{"compound": "AuBiY", "space_group": "F4̄3m", "method": "r²SCAN", "formation energy of the most stable exchange antisite pair [eV]": 0.06}
{"compound": "Cu₂GeS₂Te₂Zn", "space_group": "Pmn2₁", "system": "(010) surface", "method": "r²SCAN", "specific surface energy [J m-2]": 0.17}